Computed values

titanium disulphide (TiS2) in P-3m1, biaxially strained by +2% in the (0001) plane by GFN1-xTB (tight binding) (remark: doubtful: it relaxed to a cell whose proportions differ from the given one's by over 8%; without LO-TO splitting) → highest zone-center phonon frequency 305 cm-1
RbPb2PBr2 in P-6m2, +2% biaxial strain in the (0001) plane by DFT-PBE (remark: without LO-TO splitting) → highest zone-center phonon frequency 180 cm-1
GaIn5N6 in Pmm2 by DFT-PBE (remark: without LO-TO splitting) → highest zone-center phonon frequency 588 cm-1
NaGe2 in P-3m1 by WC (remark: without LO-TO splitting) → highest zone-center phonon frequency 241 cm-1